HSE06 run on 4H-SiC, Mg_Si-B_C, on the quasi-cubic site of C and the quasi-cubic site of Si, net spin 1 μB at charge +2 and 2 μB at charge +1 (remark: it has rearranged away from the named sites; one charge is never the lowest (negative U); the same atoms are lower as another defect; from an extrapolated curve; such barriers missed their lab check, and real ones can be far lower) finished: classical activation energy for electron capture at charge +2, from the CC diagram = 0.76 eV, ΔEb for hole capture, q = +1 (classical, from potential energy curves along the configuration coordinate) = 0.88 eV
r²SCAN run on MoP in P-6m2, indium diffusion by exchange with a vacancy, substitutional on the Mo site, paired with a Mo vacancy, chemical potentials limited by the elemental phases or spontaneous vacancy formation, competing compounds neglected (remark: this method missed its lab check; a structure wasn't relaxed in its final electronic state; a saddle isn't fully relaxed; diffusion in real samples may be far faster) finished: activation energy of diffusion with equilibrium vacancies, Mo-rich = 5.83 eV, activation energy of diffusion with equilibrium vacancies, P-rich = 4.42 eV
rev-vdW-DF2 run on Ir(acac)3 adsorbed on Ir(111) precovered with 15.5 Zn per nm², 1.61 nm² cell, acac: acetylacetonate (remark: this method missed its lab check on clean surfaces; the clean surface was searched harder than the layer; it binds differently on the clean surface) finished: adsorption energy difference from the bare surface (positive if weaker) = 1.72 eV
optB88-vdW on rev-vdW-DF2 geometries run on bare Rh(111), ordered monolayer of the phosphonic acid C18H39O3P (R-PO(OH)2 → RPO3H* + ½ H2, R = octadecyl), 3.22 molecules per nm², 1 per cell (remark: not checked against measurements; noisy by about 0.05 eV) finished: work function Φ of the uncoated substrate = 5.46 eV
HSE06-D3(BJ)//r2SCAN+rVV10 run on clean (10-10) face of GaN in which one scandium atom occupies the nearest like surface site sharing no bond with the reaction site, reaction Ga(CH3)3(g) → Ga(CH3)2* + CH3* (dissociative adsorption; Ga(CH3)2 goes to the N atom and CH3 to the Ga atom) at two bonded surface atoms (bare Ga and bare N), in-plane supercell area 1.32 nm² (remark: not checked against measurements) finished: E_ads before reaction (negative = bound) = -2.20 eV, reaction energy ΔE, separated reactants → product = -2.70 eV
DD-r2SCAN run on CdTe, Ru_Cd defect, net magnetization 0 μB (q = +2), 1 μB (q = +1) (remark: such barriers missed their lab check, and real ones can be far lower) finished: Marcus barrier height for electron trapping at the defect with charge +2 = 1.30 eV, ΔEb for hole capture, q = +1 (classical, from potential energy curves along the configuration coordinate) = 0.00 eV, Marcus-theory energy barrier to hole capture, initial charge +1 = 0.00 eV
TASK run on an O vacancy with added F near the interface of amorphous HfO2 on amorphous SiO2, 5.5 Å into the amorphous SiO2 from interface 1 (remark: one site in one model; shallow levels aren't counted) finished: energetically favored charge state with the Fermi level at the top of the valence band of amorphous HfO2 = 1 e, stable charge q with the Fermi energy at the amorphous HfO2 conduction-band edge = -1 e
r²SCAN run on IrSi in Pnma, MnP-type, b < a < c, uniaxial tension along [100], all other stress components relaxed (remark: not checked against measurements) finished: engineering tensile strain at peak stress = 5.6 %
r2SCAN ΔSCF on r2SCAN+rVV10 geometries run on a-HfO2 with F coverage of 6.7 nm⁻², surface F atom (bonded to Hf; 1.8 Å below the adsorbate-free surface's top heavy atom) beside intact adsorbed ZnEt2, adsorption density 0.84 nm⁻² (remark: its lab check passed, but had no case like this; one small patch, and a learned potential made the glass; the surface is metastable, as it has a lower form; a bond of the surface opens) finished: F 1s core-level binding energy (CLBE, from the surface's pre-adsorption vacuum level, aligned to one measured peak) = 690.26 eV
HSE06 (partly with r2SCAN force constants) + T-matrix and Boltzmann transport run on β-Ga2O3, Cr_Ga defect, Ga octahedral site, q=+1, 2 unpaired spins, no phonon scattering by free carriers, 1E20 cm-3, average over directions (remark: the same calculation in r2SCAN missed its lab check on dopants that give free carriers; the defect's scattering is probably a little low; leaves out scattering by the defect's spin or reorientation; the change in the bonds probably reaches beyond the atoms calculated; probably a little high, from the phonon mesh) finished: lattice thermal conductivity reduction at 300 K = 13 %, extra thermal resistivity at T = 300 K = 9.5 m K/kW
ωB97M-V/C-PCM//B3LYP-D4 run on aqueous cleavage of the Ga-O bond of Ga(OH)2(H2O)-OZn(OH)(H2O)2 (a cluster model of an oxide of In, Ga, Zn or Sn, such as IGZO or ITO) by OH⁻, microsolvated by 3 additional H2O, c(etchant) = 1 mol/L, bond hydrolysis (remark: this method missed its lab check; the metal has fewer neighbors than in many solids, so may react far more easily than its film; the metal may hold too few waters; ωB97M-V's barriers on metals are below measured ones; forms with a further bridge, which can be much lower, were left out) finished: overall free-energy barrier ΔG‡ (25 °C, largest climb from the reactants or any earlier minimum) = 26.7 kJ/mol, log10 k (Eyring, per bond, k in s⁻¹, 25 °C, 1 M etchant) = 8.1
r²SCAN run on rutile TiO2 in P42/mnm, vacancy of Ti next to interstitial H, charge -3, Cs symmetry, local vibrational mode: the highest of 2, mainly a stretch of O-H (remark: the perfect host has unstable modes in r2SCAN) finished: anharmonic fundamental wavenumber without mode coupling = 3422 cm⁻¹, anharmonic first-overtone frequency = 6650 cm⁻¹, anharmonic fundamental wavenumber with deuterium substituted for hydrogen = 2527 cm⁻¹, frequency ratio r = ω_H/ωD including anharmonicity = 1.354, relative frequency shift due to anharmonicity Δν_anh/ν_harm = -5.1 %
r2SCAN with HSE06 band edges run on ScAl7N8 in Cm, vanadium (V, which isn't a vacancy) on Al's site, an ordered alloy, on the 2a site with 4 N neighbours at a mean 1.91 Å (remark: this method missed its lab check) finished: max. stable charge state q = 2 e
ωB97X-D3(BJ) run on Ti(NH2)3F + NH3 → Ti(NH2)4 + HF (gas-phase protonolysis) finished: activation entropy ΔS‡ at 298 K and 1 bar for the singlet pathway from isolated reactants = -153.6 J/(mol K), ΔZPE‡ (singlet, relative to separated reactants) = 0.1 kJ/mol
HSE06-D3(BJ) on r2SCAN+rVV10 geometries run on bilayer of α-In2Se3-type Ga2Te3 (fourfold side up) on α-In2Se3-type Ga2Te3 (fourfold side down) in AbBcA AbCcA stacking, sites labeled bottom to top, uppercase for anions and lowercase for cations (remark: not checked against measurements; a layer's own planes slip at some shifts, so it may keep its form only by symmetry; rough at this method's coarser settings; sensitive to the layer spacing, which this method didn't relax) finished: energy above the AbBcA BcAaB stacking = 203.57 meV per unit cell
r2SCAN+rVV10 on rescaled rev-vdW-DF2 geometries run on Cu(111) with one Cu atom 2.1 Å below the surface replaced by Rh (remark: the same calculation in rev-vdW-DF2 missed its lab check on pure metals) finished: Rh_Cu defect formation energy with chemical potentials from solid Rh and solid Cu = 0.08 eV, segregation energy ΔE_seg referenced to a like site 4.1 Å beneath the surface (negative values favour this site) = 0.17 eV
optB86b-vdW on r2SCAN geometries run on Hf in P63/mmc, Cr impurity (remark: the same calculation in r2SCAN missed its lab check on differences between solutes) finished: activation energy for vacancy-mediated diffusion at equilibrium, referenced to the most stable site = 3.12 eV
HSE06+D3(BJ) run on V_O near the a-Al2O3/1L-WSe2 interface, within a-Al2O3, 2.1 Å beyond interface 1, first shell of 3 Al (remark: one site in one model; not converged with the cell's size; a lower structure may be missing; this method missed its lab check) finished: trap energy above the valence band of 1L WSe2, +2/0 transition = 1.68 eV, (+2/0) transition level below the conduction band minimum of monolayer WSe2 = 0.07 eV, trap energy ET − EV for the +2/0 transition, with respect to the a-Al2O3 valence band = 4.06 eV, Ec − E(+2/0), amorphous Al2O3 = 1.38 eV
r2SCAN on HSE06 geometries run on rutile GeO2 in P42/mnm, Cu on Ge's site, charge 0, spin 3/2, about Cs symmetry, nucleus: O with 2 Ge at 1.97 to 2.02 Å and 1 Cu at 1.98 Å, 1.98 Å from the atom with the most spin finished: electric quadrupole interaction constant eQV_zz/h of O-17 = -1.69 MHz, Voronoi atomic spin population ρ = 0.602 electrons
r²SCAN run on non-crystalline In-Ga oxide of metal composition In:Ga = 1:1, O atom (bonded to 1 In and 2 Ga; 3.32 Å from the defect) at an O vacancy (charge +2; the missing O was bonded to 2 In and 1 Ga; nearest metals In at 2.3 Å, In at 2.4 Å, Ga at 3.3 Å, In at 3.4 Å and In at 3.6 Å) (remark: not checked against measurements; a learned potential made the glass; without the cell's charged background, about 0.2 eV higher per unit of positive charge; with the core hole its sign may differ) finished: initial-state O 1s core-level shift (CLS) from the mean O binding energy in the defect-free film = 0.60 eV, initial-state ΔBE(O 1s) vs. the same atom without the defect = 0.24 eV
transition-state theory on HSE06-D3(BJ)//r2SCAN+rVV10 run on SiO2(101) (α-cristobalite, 4.9 Cl/nm²), etch step (*O)3SiCl + H2O(g) → (*O)2SiCl(OH) + *OH (H2O breaking the Si-O back bond), A_cell = 1.63 nm² (remark: r2SCAN+rVV10 missed its lab check on barriers) finished: log10 of the rate of passage through the TS in s⁻¹ per free site from the gas-phase reactant at 1 Torr and 25 °C = -17.4, log10 of the rate of passage through the TS in s⁻¹ per free site from the gas-phase reactant at 1 Torr and 250 °C = -9.0, log10 of the rate of passage through the TS in s⁻¹ per free site from the gas-phase reactant at 1 Torr and 600 °C = -4.4, log₁₀[k(25 °C)/s⁻¹] for reaction from the adsorbed complex = -10.7, log₁₀[k(250 °C)/s⁻¹] for reaction from the adsorbed complex = -1.4
harmonic transition-state theory on r2SCAN+rVV10//rev-vdW-DF2 run on reaction Al(N(CH3)2)* + H* → Al* + HN(CH3)2* on Al/Cu-terminated θ-CuAl2(101) (remark: the same calculation in rev-vdW-DF2 missed its lab check on barriers; the saddle is only one stage's, and another may be higher; DFT didn't follow the whole path) finished: log10 of the forward rate constant in site⁻¹ s⁻¹ at 200 °C and unit coverages = -1.3, log10 of the forward rate constant in site⁻¹ s⁻¹ at 300 °C and unit coverages = 1.4, log10 of the forward rate constant in site⁻¹ s⁻¹ at 400 °C and unit coverages = 3.4, lg(k_rev/s⁻¹) at 300 °C, site-normalised, unit coverages = 3.9
LC-ωPBE-D3(BJ)/SMD//B3LYP-D4 run on aqueous cleavage of the Si-H bond of Si-H on the dimer of a nine-atom cage cut from Si(100) and capped with H (a cluster model of silicon) by F⁻ with NH4⁺, 3 more waters included explicitly, 1 mol dm⁻³ etchant with its components already associated, proceeds associatively (remark: this method missed its lab check; the change with temperature is unreliable) finished: log10 k (Eyring, per bond, k in s⁻¹, 80 °C, 1 M preassociated etchant) = -7.2
HSE06 on r2SCAN geometries run on rutile GeO2 (P42/mnm) doped with Nb on 6.25% of the Ge sites (2.2×10²¹ cm⁻³), regularly spaced neutral dopants, constrained to the pristine r2SCAN cell, no SO coupling (remark: not checked against measurements) finished: centroid of the lowest majority-spin Nb d-derived conduction-band level above the VBM = 5.26 eV, bottom of the lowest majority-spin Nb d level in the conduction band, above the valence band edge = 5.19 eV, maximum energy of the lowest majority-spin Nb d-like conduction-band resonance above E_VBM = 5.33 eV, lowest majority-spin Nb d-level occupancy in the CB = 0.0 %, localisation on the Nb atom of the lowest majority-spin Nb d band in the conduction band = 71 %